Computed values

clean TiN(100), Cl atom (bonded to Mo) of intact adsorbed MoOCl4, at a coverage of 0.86/nm² | r²SCAN ΔSCF on r²SCAN+rVV10 geometries (remark: its lab check passed, but had no case like this; partly dissociated, with a bond stretched by over 18%; may be in another magnetic state; a charge-transfer final state, so the main line may lie higher; may include a change of magnetic state) | binding energy of the Cl 2p3/2 photoemission line (zero at the Fermi level, calibrated using one measured line): 196.83 eV
Ir(111), with a quarter layer of O in fcc hollows (2×2), surface Ir atom (bonded to 9 Ir, and to N of the adsorbate; 1.2 Å below the adsorbate-free surface's top heavy atom) beside reacted SiH2(NMe2)2 (split into C4H12N2Si (on Ir and O), H (on O) and H (on Ir)), coverage 0.98 per nm² | r²SCAN+rVV10 (remark: other products may be lower) | shortest Ir-Ir bond distance: 2.66 Å | d_max(Ir–Ir): 2.79 Å | surface–adsorbate Ir–N bond length: 2.21 Å
CdTe (space group F-43m), Cd vacancy at the Cd core of the 30° Shockley partial, Burgers vector 1/6⟨112⟩, line along ⟨110⟩, glide plane (111), core structure: glide set, unreconstructed, one defect per 18.5 Å of line | HSE06 on r²SCAN geometries (remark: the same calculation in r2SCAN missed its lab check in Si; includes the potential of a charged line, which depends on the cell) | dislocation binding energy of the defect with charge -2, positive if attractive: 1.37 eV
gaseous Al(acac)2, name: bis(acetylacetonato)aluminium | binary-encounter-Bethe (BEB) theory on G0W0 levels//ωB97X-D3(BJ) (remark: not checked against measurements) | electron-impact ionisation rate coefficient for Maxwellian electrons at kT = 2 eV: 2.3e-15 m³/s | electron-impact ionisation rate coefficient for Maxwellian electrons at kT = 3 eV: 1.1e-14 m³/s | electron-impact ionisation rate coefficient for Maxwellian electrons at kT = 5 eV: 5.2e-14 m³/s | electron-impact ionisation rate coefficient for Maxwellian electrons at kT = 10 eV: 2.4e-13 m³/s
amorphous In-Zn-O with In:Zn = 1:2, O atom (bonded to 4 Zn; 3.98 Å from the defect) at interstitial H (charge -1; as H on metal; nearest metals Zn at 1.6 Å, In at 2.2 Å, Zn at 2.4 Å, Zn at 3.1 Å and In at 3.3 Å) | r²SCAN (remark: such values missed their lab check; a learned potential made the glass; usually not the lowest form at this charge; the sign means little, as η is near 1) | ¹⁷O C_Q: 1.88 MHz | ηQ: 0.94
gaseous NiO2, name: nickel dioxide | binary-encounter-Bethe (BEB) theory on G0W0 levels//ωB97X-D3(BJ) (remark: not checked against measurements; a ground state's spin is unsure) | peak total electron-impact ionisation cross-section: 6.63 Å² | electron ionization (EI) cross-section peak energy: 110 eV
CHOH adsorbed on Ru(101̄5) precovered with 2.4 Me-amd per nm², 1.69 nm² cell, Me-amd: N,N'-dimethylacetamidinate | rev-vdW-DF2 (remark: this method missed its lab check on clean surfaces; the clean surface's cell may differ in width) | E_ads − E_ads(clean surface), positive if weaker: 0.12 eV
aqueous cleavage of the Si-As bond of SiF3-AsH2 (a cluster model of arsenic-doped silicon) by F⁻, 1 M etchant, 3 more waters treated explicitly, associative channel | ωB97M-V/SMD//B3LYP-D4 (remark: this method missed its lab check; the change with temperature is unreliable) | activation free energy at 80 °C (largest rise from the reactants or any earlier minimum): 49.0 kJ mol⁻¹ | log₁₀(k_TST/s⁻¹) per bond (80 °C, [etchant] = 1 M): 5.6
Sb-doped CdTe (F-43m, 4.5×10²⁰ cm⁻³, 3.12% of Te sites substituted), without spin-orbit coupling, r2SCAN+rVV10 cell size and shape kept as before doping, periodically spaced neutral dopants | r²SCAN (remark: the same calculation in HSE06 missed its lab check) | absorption-edge blueshift of the pristine host in the rigid-band approximation (RBA) at equivalent hole doping: 0.247 eV | rigid-band m*_opt of the dopant-free host at matched hole concentration: 0.614 m₀ | unscreened ħω_p (undoped host, rigid bands, same hole concentration): 1.01 eV
cubic AlIr (space group Pm3̄m), Iᵢ migration | PBEsol + harmonic transition-state theory on rescaled r²SCAN geometries and vibrations (remark: not checked against measurements; the real crystal is probably full of vacancies, unlike this ideal one; the small cell strains the interstitial, raising its energy; the small cell strains the saddle, raising its energy; most of the impurity would be trapped at vacancies, so a measured diffusivity would be lower) | log10 diffusivity (m²/s, T = 100 °C): -22.9 | log10 diffusivity (m²/s, T = 400 °C): -15.7 | log10 diffusivity (m²/s, T = 800 °C): -12.4 | apparent activation energy of the diffusion coefficient at 400 °C: 1.19 eV | log10 D0 (D0 in m²/s, T = 400 °C): -6.9
ferroelectric LiNbO₃, point defect Ca_Nb | HSE06 (remark: this charge state isn't settled) | nearest-neighbour distance dNN of Ca (neighbour: O), charge +3: 2.17 Å | Ca dopant offset from the lattice site at q = +3: 0.26 Å | nearest-neighbour distance dNN of Ca (neighbour: O), charge +1: 2.20 Å | Ca dopant offset from the lattice site at q = +1: 0.17 Å | nearest-neighbour distance dNN of Ca (neighbour: O), charge -3: 2.19 Å | Ca dopant offset from the lattice site at q = -3: 0.04 Å
a-Si₃N₄ with 4.3 NH₂ sites/nm² and 4.3 NH sites/nm², gain peak (mostly the bend of NH bonded to two Si) in the infrared difference spectrum (after less before, reacting groups only, field normal to the surface, 20 cm-1 line width) of the step N-H* + Hf(NMe2)4 → N-Hf(NMe2)3* + HNMe2, cell area 1.2 nm² | r²SCAN+rVV10 (remark: such values missed their lab check in r2SCAN+rVV10; one small patch, and a learned potential made the glass; the product may have lower forms) | harmonic frequency ω: 1097 cm^-1
(101)-oriented α-cristobalite SiO₂ with a single-silanol surface concentration of 4.9 × 10¹⁴ cm⁻², surface O atom (bonded to H and Si, and to Ni of the adsorbate; donating an H bond to O; 0.3 Å below the adsorbate-free surface's top heavy atom) beside the adsorbed product of the step Ni(CO)4 → Ni(CO)3* + CO, at a coverage of 0.61/nm² | r²SCAN ΔSCF on r²SCAN+rVV10 geometries (remark: its lab check passed, but had no case like this; the product may have lower forms) | O 1s BE (vs. E_vac of the adsorbate-free surface, one-point calibration to experiment): 538.82 eV | ΔBE(O 1s) vs. the substrate peak: 0.85 eV | O 1s BE shift from the substrate line (initial-state part only): 0.74 eV | final-state relaxation term in BE(O 1s) − BE(substrate O 1s): 0.11 eV
reaction of GeCl₃OH with H₂O to form GeCl₂(OH)₂ and HCl in the gas phase | CCSD(T)//ωB97X-D3(BJ) | ΔrH(298 K): 20.1 kJ mol⁻¹
reactant complex of the gas-phase protolysis WHCp2I + HI → WCp2I2 + H2, calculated as a singlet | ωB97M-V//ωB97X-D3(BJ) (remark: not checked against measurements) | enthalpy minus the summed enthalpies of the isolated reactants, all at 298 K: -20.2 kJ mol⁻¹
near-interface O interstitial at Al₂O₃ on GaN(0001), 3.8 Å into the amorphous Al2O3 from interface 1, the Ga face, (0001), of GaN against Al2O3, bonded to 2 Al + 1 Ga at charge 0, bonded to 2 Al + 1 Ga at charge -2 | HSE06 (remark: one site in one model; the defect moves or rebonds away from this site) | spin-only total magnetic moment of the supercell, charge state -2: 0.00 μ_B | d(O–Al), shortest bond of the O atom, q = -2: 1.862 Å | IAO charge of the O atom, charge state -2: -0.81 e